[r2SCAN+rVV10] BiRhS [P213, #198]: density ρ = 9.79 g/cm³, E_compound − E_competing phases = -76 meV atom⁻¹, cohesive energy = 4.34 eV atom⁻¹ [experiment: density = 9.88 g/cm³ (pyrite-type derivative, 298 K, X-ray density)]
[r2SCAN+U] rutile-type CrO2: density ρ = 4.90 g/cm³, density of states at the Fermi level = 0.138 per eV per atom [experiment: density = 4.9 g/cm³]
[r2SCAN+rVV10] NaLi2Bi [Fm-3m, #225]: density ρ = 4.91 g/cm³, E_compound − E_competing phases = -17 meV atom⁻¹, cohesive energy = 2.33 eV atom⁻¹
[r2SCAN meta-GGA] CrPt11Ge24 [P2/m, #10]: density ρ = 10.31 g/cm³, E_compound − E_competing phases = 35 meV atom⁻¹, cohesive energy = 4.70 eV atom⁻¹, density of states at the Fermi level = 0.37 per eV per atom
[r2SCAN+U] Na2NiSiO4 [Pc, #7]: density ρ = 3.25 g/cm³, E_compound − E_competing phases = 69 meV atom⁻¹
[r2SCAN meta-GGA] Sc3P2Te [P63/mmc, #194]: density ρ = 4.33 g/cm³, E_compound − E_competing phases = -9 meV atom⁻¹, cohesive energy = 5.18 eV atom⁻¹, density of states at the Fermi level = 0.27 per eV per atom
[r2SCAN meta-GGA] Mn5Ga2Si [I4/mmm, #139]: density ρ = 7.17 g/cm³, E_compound − E_competing phases = 48 meV atom⁻¹, cohesive energy = 3.53 eV atom⁻¹, density of states at the Fermi level = 0.44 per eV per atom
[r2SCAN meta-GGA] SmPd2Ga [Pnma, #62]: density ρ = 9.60 g/cm³, E_compound − E_competing phases = -19 meV atom⁻¹, density of states at the Fermi level = 0.48 per eV per atom
[r2SCAN+rVV10] Tm3PtAg2 [P-3m1, #164]: density ρ = 12.01 g/cm³, E_compound − E_competing phases = -5 meV atom⁻¹, density of states at the Fermi level = 0.41 per eV per atom
[r2SCAN meta-GGA] Ti4FeZn [P4/mmm, #123]: density ρ = 5.75 g/cm³, E_compound − E_competing phases = 20 meV atom⁻¹, cohesive energy = 4.29 eV atom⁻¹, density of states at the Fermi level = 0.59 per eV per atom
[r2SCAN+U+rVV10] TiVO4 [Pc, #7]: density ρ = 4.51 g/cm³
[r2SCAN+rVV10] CaPr2Te4 [I-42d, #122]: density ρ = 6.30 g/cm³, E_compound − E_competing phases = 29 meV atom⁻¹
[r2SCAN meta-GGA] TiRh36Sn23 [R3, #146]: density ρ = 10.13 g/cm³, cohesive energy = 4.95 eV atom⁻¹, density of states at the Fermi level = 0.282 per eV per atom
[r2SCAN+rVV10] Sb2TeS2 [Pnma, #62]: density ρ = 5.34 g/cm³, E_compound − E_competing phases = 39 meV atom⁻¹, cohesive energy = 3.07 eV atom⁻¹
[r2SCAN meta-GGA] Cs2Zn3GeSb4 [Ibam, #72]: density ρ = 5.34 g/cm³, E_compound − E_competing phases = 25 meV atom⁻¹, cohesive energy = 2.30 eV atom⁻¹, density of states at the Fermi level = 0.27 per eV per atom
[r2SCAN+rVV10] Hg7Tl5 [C2/m, #12]: density ρ = 12.61 g/cm³, E_compound − E_competing phases = 10 meV atom⁻¹, cohesive energy = 1.43 eV atom⁻¹, density of states at the Fermi level = 0.40 per eV per atom
[DFT (PBEsol)] Sm8Pd7InSb16 [I-4m2, #119]: density ρ = 8.88 g/cm³, E_compound − E_competing phases = 10 meV atom⁻¹, density of states at the Fermi level = 0.54 per eV per atom
[r2SCAN meta-GGA] ScAl2B6 [P6/mmm]: density ρ = 3.38 g/cm³, E_compound − E_competing phases = 38 meV atom⁻¹, cohesive energy = 5.71 eV atom⁻¹, density of states at the Fermi level = 0.18 per eV per atom
[r2SCAN+rVV10] MgZn3Te4 [Pmn21]: density ρ = 5.14 g/cm³, E_compound − E_competing phases = 16 meV atom⁻¹, cohesive energy = 2.73 eV atom⁻¹
[r2SCAN meta-GGA] AgZn2BO4 [Pmn21, #31]: density ρ = 6.20 g/cm³, E_compound − E_competing phases = 38 meV atom⁻¹, cohesive energy = 4.56 eV atom⁻¹
[r2SCAN+rVV10] Ag2CdSnS4 [I-42m]: density ρ = 4.94 g/cm³, E_compound − E_competing phases = 13 meV atom⁻¹, cohesive energy = 3.36 eV atom⁻¹ [experiment: Ag2CdSnS4 (orthorhombic, Cmc21): density = 4.9521 g/cm³ (X-ray density)]
[r2SCAN+rVV10] CsHgBr2Cl [P4/mmm, #123]: density ρ = 5.39 g/cm³, E_compound − E_competing phases = 18 meV atom⁻¹, cohesive energy = 2.43 eV atom⁻¹, density of states at the Fermi level = 0.09 per eV per atom
[r2SCAN meta-GGA] Zr2Ru5SiB2 [P4/mbm, #127]: density ρ = 9.38 g/cm³, E_compound − E_competing phases = -108 meV atom⁻¹, cohesive energy = 6.76 eV atom⁻¹, density of states at the Fermi level = 0.35 per eV per atom
[r2SCAN meta-GGA] monoclinic ZnWO4: density ρ = 7.90 g/cm³, E_compound − E_competing phases = -55 meV atom⁻¹, cohesive energy = 5.59 eV atom⁻¹ [experiment: density = 7.87 g/cm³]
[r2SCAN meta-GGA] Bi3FeNb12O36 [P1, #1]: density ρ = 5.86 g/cm³, E_compound − E_competing phases = 31 meV atom⁻¹, cohesive energy = 6.27 eV atom⁻¹
[r2SCAN meta-GGA] Gd3Pd2In3 [P-62m]: density ρ = 8.93 g/cm³, E_compound − E_competing phases = 37 meV atom⁻¹, cohesive energy = 4.20 eV atom⁻¹, density of states at the Fermi level = 0.61 per eV per atom
[r2SCAN+U] double perovskite Ba2NiWO6: density ρ = 7.70 g/cm³, E_compound − E_competing phases = -31 meV atom⁻¹
[r2SCAN meta-GGA] Ta3W6Mo [P21/m, #11]: density ρ = 17.65 g/cm³, E_compound − E_competing phases = 25 meV atom⁻¹, cohesive energy = 7.83 eV atom⁻¹, density of states at the Fermi level = 0.39 per eV per atom
[r2SCAN+rVV10] ordered HgTe0.8S0.2 [P3m1, #156]: density ρ = 7.81 g/cm³, E_compound − E_competing phases = 41 meV atom⁻¹, cohesive energy = 1.82 eV atom⁻¹, density of states at the Fermi level = 0.03 per eV per atom
[r2SCAN meta-GGA] LiIrIn2 [Fm-3m, #225]: density ρ = 10.47 g/cm³, E_compound − E_competing phases = -18 meV atom⁻¹, cohesive energy = 3.78 eV atom⁻¹, density of states at the Fermi level = 0.35 per eV per atom
[r2SCAN meta-GGA] TmNiIn4 [Cmcm, #63]: density ρ = 8.87 g/cm³, E_compound − E_competing phases = 32 meV atom⁻¹, density of states at the Fermi level = 0.25 per eV per atom
[r2SCAN meta-GGA] CuAl35As36 [P-3m1, #164]: density ρ = 4.74 g/cm³, E_compound − E_competing phases = 320 meV atom⁻¹, cohesive energy = 3.52 eV atom⁻¹, density of states at the Fermi level = 0.22 per eV per atom